DFT results

r²SCAN+rVV10 run on pristine CoSi₂(111) terminated by a complete Si–Co–Si triple layer, surface Si atom (bonded to 2 Co and Si, and to F and C of the adsorbate; 0.3 Å above the adsorbate-free surface's top heavy atom) beside reacted CF (split into C (on Si) and F (on Si)), adsorbed at an areal density of 0.91/nm² (remark: other products may be lower) finished: d_min(Si–Co) = 2.23 Å, max. Si-Co bond distance = 2.43 Å, d(Si–Si) = 2.52 Å, Si(surface)-F(adsorbate) bond distance = 1.60 Å, Si(surface)-C(adsorbate) bond distance = 1.93 Å
r²SCAN+rVV10 with PBEsol's Born charges and ε∞ run on SrTiO₃ (perovskite, 4 f.u. cell, 1 Hf in place of Ti), (111) film at 0% biaxial strain, space group P1, pseudocubic axes a ≤ b ≤ c, single domain at 0 K and fixed strain (remark: this method missed its lab check; for one orientation of the dopants; seems to include a switch that may be irreversible; the cell is polar, so this may be a frozen ferroelectric's response; omits the quantum motion that keeps real SrTiO3 non-polar) finished: relative permittivity normal to the film between −1 and +1 MV/cm = 154, change in out-of-plane polarization from 0 to 1 MV/cm, for the stiffer sign of the field = 6.85 μC/cm2, electrostatic energy density stored at 1 MV/cm in the dielectrically stiffer direction along the film normal = 3.20 J/cm³
r²SCAN+rVV10 run on MoS2 [P63/mmc], 2H polytype, in tension along [2-1-10], other stresses relaxed (remark: the structure may change to another form before the highest stress) finished: ε_trans along [0001] at ε_axial = +20% = -5.4 %, ε_trans along [0001] at ε_axial = +22.5% = -5.9 %, ε_trans along [0001] at ε_axial = +25% = -6.1 %
HSE06 on r²SCAN geometries run on amorphous InGaZnO4 (cooled at 3 K/ps), Zn atom (bonded to 5 O; 3.56 Å from the defect) at an O vacancy holding one H (charge -1; as H on metal; the missing O was bonded to 2 In, 1 Ga and 1 Zn; nearest metals Zn at 1.7 Å, Ga at 1.7 Å, In at 2.0 Å, In at 2.3 Å and Zn at 3.2 Å) (remark: such values missed their lab check; a learned potential made the glass; it may ionize in a larger cell; metals trap two of the electrons, and in HSE06 such forms are almost never as stable as charge +1) finished: ⁶⁷Zn quadrupole coupling C_Q (eQV_zz/h) = 13.2 MHz
optB88-vdW//rev-vdW-DF2 run on reaction Ir(EtCp)(cod)(g) + 3/2 Al(CH3)2Cl(g) → IrAl(s) + 1/2 AlCl3(g) + cyclo[C(CCH2)CHCHCHCH](g) + 4 C2H4(g) + 1/4 C2H2(g) + 5/2 CH3(g), cod: 1,5-cyclooctadiene (remark: this method missed its lab check, putting depositions too far uphill) finished: electronic energy change of the reaction, ΔE = 7.68 eV, reaction free energy at 200 °C with each gas at 1 bar = 2.60 eV, reaction free energy at 300 °C with each gas at 1 bar = 1.67 eV, reaction free energy at 400 °C with each gas at 1 bar = 0.75 eV
RPBE on r²SCAN+rVV10 geometries run on single In atom on freestanding 1T-HfS₂ monolayer with two S vacancies at nearest sites on opposite faces (remark: not checked against measurements; assumes that the spin changes freely) finished: out-of-plane migration barrier through the layer from the landing site = 2.13 eV
B2GP-PLYP-D3(BJ)//ωB97X-D3(BJ) run on reaction WClBr(g) + e⁻ → WBr⁺(g) + Cl(g) + 2e⁻ (remark: not checked against measurements; a ground state's spin is unsure) finished: 0 K thermochemical threshold energy = 12.30 eV
RPBE//rev-vdW-DF2 run on *Al(CH₃)₃ decomposition to *Al(CH₃)₂ + *CH₃ over the Al-terminated (001) facet of θ-phase CuAl₂ with CH₃ preadsorbed at 4.1 nm⁻², lateral cell area: 1.46 nm² (remark: the saddle has no imaginary mode on a rigid slab; the surface itself rearranges) finished: transition-state energy referenced to the vapor-phase reactant = 0.56 eV, coverage-induced shift of the transition-state energy from its clean-surface value, both relative to the gas phase = 0.47 eV
rev-vdW-DF2 run on Cl in place of one Si atom 1.9 Å below the Si-terminated TaSi2(10-12) surface, Cl relaxes off the site (remark: this method missed its lab check on pure metals; a host atom moved far off its site; metastable, as a structure with a displaced host atom lies lower) finished: substitution energy of Cl for Si (Cl referenced to gas-phase HCl minus ½ H₂, Si to solid Si) = 1.73 eV, energy of the impurity at this site relative to the same kind of site 4.2 Å deep (negative means more stable here) = -1.39 eV
rev-vdW-DF2 run on bare (0001) surface of α-Al₂O₃, ordered monolayer of the sulfonic acid C18H38O3S (R-SO3H → RSO3* + H*, R = octadecyl, H* on a surface anion) (remark: not checked against measurements; a small difference, which magnifies errors) finished: ΔE_rxn per additional molecule for a coverage change from 2.56 to 3.41 nm⁻² (exothermic if negative) = -4.7 eV, ΔE_rxn per additional molecule for a coverage change from 3.41 to 5.11 nm⁻² (exothermic if negative) = -2.5 eV
HISS run on w-AlN, substitutional ruthenium impurity at the aluminum site (Ru_{Al}), spin state with total moment 0 μB for defect charge +1 and 1 μB for defect charge 0 (remark: this method missed its lab check) finished: E(+/0) - E_VBM = 3.05 eV, E_CBM - E(+/0) = 3.56 eV
r²SCAN-D4//PBE0-D3(BJ) run on gas-phase reaction AlCl2F → AlCl2 + F (remark: not checked against measurements) finished: reaction enthalpy at 298 K = 626.3 kJ/mol
HISS run on peroxide O-O bond arising from self-trapping of holes (net charge +2) in amorphous In-Ga-Zn-O with [In]:[Ga]:[Zn] = 4:2:3, localized within a few Å of an O site at the valence band maximum, originally coordinated by one Ga (1.83 Å) and two Zn (1.89, 1.92 Å) (remark: a learned potential made the glass; not checked against measurements, and a related check on crystals missed; one site in one model) finished: E_CBM - E(2+/0) = 1.79 eV, E(2+/0) - E_VBM = 1.25 eV
B3LYP-D4/C-PCM run on first intermediate on the reaction path for Si–N cleavage by OH⁻(aq) in SiCN modeled as the Si(NH₂)₃-NHCH₃ cluster, 3 further explicit waters, etchant at 1 mol/L, associative path; at this point: adduct finished: Si(central)–N(leaving) bond length = 1.895 Å, interatomic distance between Si and O in the new bond = 1.820 Å, ∠(new bond, bond to LG) = 178 °
scalar-relativistic CCSD(T) run on pair of neutral Zr and Pt atoms in vacuum, lowest-lying state found, measured from the free-atom dissociation limit (remark: not checked against measurements; lacks spin-orbit coupling, which matters here) finished: V(r = 1.1 Å) = 145.6 eV, V(r = 1.2 Å) = 88.99 eV, V(r = 1.3 Å) = 53.93 eV, V(r = 1.4 Å) = 31.80 eV, V(r = 1.5 Å) = 17.72 eV, V(r = 1.6 Å) = 8.684 eV
RPBE//rev-vdW-DF2 run on reaction 2 Ni(CH2CHCH2)2(g) + SiH3CH3(g) → Ni2Si(s) + 7/2 CH3CHCH2(g) + 1/2 CH2CCH2(g) + CH3(g) (remark: this method missed its lab check, putting depositions too far uphill) finished: electronic energy change of the reaction, ΔE = -1.97 eV, reaction free energy at 200 °C with each gas at 1 bar = -3.55 eV, reaction free energy at 300 °C with each gas at 1 bar = -3.89 eV, reaction free energy at 400 °C with each gas at 1 bar = -4.24 eV
r2SCAN meta-GGA run on bixbyite Y₂O₃, boron–vacancy defect pair (B_{Y}–V_{Y}), in the lowest-energy configuration along its migration path (remark: a rival form or path lies close; an unsure charge correction; not checked against measurements) finished: relaxation volume of the defect with charge -3, electron chemical potential at the VBM = 7.3 Å^3, relaxation volume in charge state -3 with the Fermi level at the conduction band minimum = -5.7 Å^3
transition-state theory on rev-vdW-DF2//r²SCAN+rVV10 run on bare Cu(111) surface, reaction Hf(NMe2)4 → C8H23HfN4* + H* (by C-H scission; Hf(NMe2)4 = tetrakis(dimethylamido)hafnium) at a full inhibitor layer of methanesulfonic acid (bound by MeSO3H → CH3SO3* + ½ H2; 5.4 per nm²), less one molecule per cell,, 1.48 nm² supercell, gas pressure 10 Pa (remark: not checked against measurements; an unconfirmed saddle; the inhibitors move aside, over an unknown barrier; the reference layer relaxed to a lower form; with estimated vibrations) finished: Arrhenius activation energy of the reaction from the adsorbed state at 250 °C = 0.43 eV, decadic logarithm of the rate coefficient in s⁻¹ for reaction out of the adsorbed state at 250 °C = 9.0, log10 of the backward rate constant (s⁻¹) at 250 °C = 4.0, log10 of the reactive sticking probability at 250 °C = -3.9
CCSD(T) with measured sublimation enthalpies run on reaction Rh(acac)(CO)2(g) + 3 (CH3)2NNH2(g) → Rh(s) + 3 CH3NCH2(g) + 3 HCN(g) + 4 CO(g) + 13/2 H2(g), acac: acetylacetonate finished: ΔrH(298 K) = 6.02 eV
r2SCAN meta-GGA run on Σ33 (118)[1-10] symmetric tilt grain boundary in fcc Al (remark: this method missed its lab check) finished: γGB = 0.616 J/m^2, interfacial excess volume per unit area = 0.36 Å
CCSD(T)//ωB97X-D3(BJ) run on gas-phase ion-pair formation e⁻ + GaH2(NHtBu) → GaH2⁻ + NHtBu⁺ (rearranged) + e⁻ (remark: not checked against measurements) finished: 0 K thermochemical threshold energy = 7.68 eV
PBE0-D3(BJ) run on gas-phase reaction Mo(EtCp)2H2 + H2 → Mo(EtCp)H3 + EtCpH (remark: not checked against measurements; the saddle lies below the separated products; the products need a change of spin; oxidative addition wasn't searched) finished: ΔH‡ (298 K), one step, relative to separated reactants = 269.0 kJ/mol, ΔS‡ (298 K, 1 bar), one step, relative to separated reactants = -108 J/(mol K)
r²SCAN + T-matrix and Boltzmann transport run on zinc-blende AlP, substitutional boron impurity at the phosphorus site (B_{P}), charge state -2, free-carrier scattering neglected, defect concentration 1 × 10²⁰ cm⁻³ (remark: this method missed its lab check on dopants that give free carriers; the defect's scattering is probably a little low) finished: phonon thermal conductivity at 300 K with defect-induced force-constant changes but no mass difference = 89.5 W/m-K
harmonic transition-state theory on RPBE//rev-vdW-DF2 run on the reaction Ir(cyclo[CCHCHCHCH])(CH2CHCHCH2)* → Ir(CH2CHCHCH2)* + cyclo[CCHCHCHCH]* on Ir(111) (remark: the saddle has no imaginary mode on a rigid slab) finished: log10(k1/s⁻¹), forward step, T = 200 °C = 3.2, log10(k1/s⁻¹), forward step, T = 300 °C = 5.0, log10(k1/s⁻¹), forward step, T = 400 °C = 6.3, log10 of the backward rate constant in site⁻¹ s⁻¹ at 300 °C and unit coverages = 5.6
r2SCAN meta-GGA run on a-Al₂O₃/a-InGa₃Zn₂O₈ interface with a nearby oxygen vacancy, distance to interface 1 = 2.6 Å, in a-InGa₃Zn₂O₈, neighbors 1 × Ga, 2 × Zn, EF − E_VBM(a-InGa₃Zn₂O₈) = 0, μ from the O₂ molecule (remark: one site in one model; not checked against measurements) finished: formation energy, charge state +1 = 2.25 eV, formation energy, charge state 0 = 3.45 eV
r²SCAN on HSE06 geometries run on A-La₂O₃, oxygen self-interstitial (Oᵢ), charge -1, spin 1/2, about C2h symmetry, nucleus: La with 7 O at 2.27 to 2.80 Å, 4.89 Å from the atom with the most spin, mean of 4 alike (remark: this charge is never the stable one) finished: spin-up minus spin-down electron count in the atom's Voronoi cell = 0.000 electrons
r2SCAN meta-GGA run on tetragonal (P42/nmc) Hf0.5Zr0.5O2 with Er on 6.25% of the cation sites and compensating vacancies on 1.56% of the O sites, clamped to the polar phase's (001) plane at -2% biaxial strain, in its own lowest orientation, one quasi-random Hf15Zr15Er2O63 cell (remark: not checked against measurements) finished: minimum pseudocubic lattice parameter = 4.964 Å, intermediate pseudocubic lattice parameter = 5.139 Å, longest pseudocubic lattice constant = 5.171 Å
r²SCAN ΔSCF run on metal-insulator-metal stack (amorphous HfO₂, TiN(001) electrodes, O excess of 5.2 atoms/nm²), O atom (bonded to 1 Ti at 1.83 Å and 2 Hf at 2.07 to 2.10 Å; 2.8 Å from the defect's centre; 1.8 Å into the amorphous HfO2 from the electrode's outer plane) at interstitial O (1.8 Å into the amorphous HfO2 from the electrode's outer plane) in a stack (remark: atoms' shifts narrowly missed their lab check; one small model of the interface; the stack has a lower, rebuilt form; includes a wider rearrangement of the stack; atoms move off their sites; the oxide's binding energies are probably too high) finished: EB(O 1s) relative to EF, calibrated to one measured peak = 529.65 eV
ωB97M-V/SMD//B3LYP-D4 with 12 explicit outer waters plus a DLPNO-CCSD(T) correction found without them run on the aqueous equilibrium [Ge(OH)4] + C2H5NO2 ⇌ [Ge(C2H4NO2)(OH)3(H2O)], ligand, in any protonation state: glycinate (remark: not checked against measurements, and ωB97M-V/SMD's mean absolute error on binding constants is 1.8 log units) finished: common logarithm of the reaction equilibrium constant at 25 °C = -2.2
r²SCAN+rVV10 run on monoclinic (P21/c) ZrO2 with Nb on 6.25% of the cation sites and N on 3.12% of the anion sites, stress-free, one quasi-random Zr30Nb2O62N2 cell (remark: not checked against measurements) finished: minimum pseudocubic lattice parameter = 5.121 Å, intermediate pseudocubic lattice parameter = 5.215 Å, longest pseudocubic lattice constant = 5.299 Å
HSE06 hybrid DFT run on zinc-blende GaP [F4̄3m], gallium–phosphorus divacancy (V_{Ga}–V_{P}), ground-state structure at each charge state q (remark: not checked against measurements) finished: E(0/2−) - E_VBM = 1.03 eV, d(ET − EV)/dp, 0/-2 level = -71 meV/GPa, pressure coefficient of EC − ε(0/-2) = 51 meV/GPa
GGA-PBEsol run on anatase TiO₂ supercell of 8 formula units with 2 Ga and 1 Mo substituting for Ti, lowest in energy of the configurations sampled, Cm structure relaxed to zero stress, undistorted anatase axes a ≤ b (remark: not checked against measurements) finished: a = 3.755 Å, unit-cell dimension b = 3.775 Å, c-axis length = 9.710 Å, V/Z = 34.41 Å^3, maximum deviation from 90° of the angles between lattice vectors = 0.2 °